First-principles data

divanadium pentoxide (space group C2/m), Cl_{O} center, site 4i at 0.15 0 0.48 / r2SCAN+rVV10 with HSE06 band edges (remark: further charges may be stable) / classical barrier to nonradiative capture (hole capture at charge 0) 3.75 eV